Calculated properties

Cd3MgSi4P8 [Cc] by HSEsol => calculated energy band gap 2.3 eV